Simulation summary

Q: What does PBE+D3(BJ) give for trigonal Pt4SSe3Te4 (space group P3m1) (+2% uniaxial strain along [0001], other dimensions held)?
A: The calculated band gap is 0.00 eV.

Task: estimate the PBE0 result for tetragonal PbTiO3 (space group P4mm) (+0.5% biaxial strain in the (001) plane).
Answer: calculated band gap 3.93 eV